r2SCAN meta-GGA predicts that orthorhombic SnGaF<sub>5</sub> (Immm, no. 71) has an energy above the hull (EAH) of 73 meV atom⁻¹, a cohesive energy (E<sub>coh</sub>) of 4.12 eV atom⁻¹, a density ρ of 4.28 g/cc and a ΔH<sub>f</sub> (incl. SOC) of -2.611 eV atom⁻¹. r2SCAN+rVV10 gives C8H5FeNO2S (P-1) an electron effective mass m* of 10.00 m0.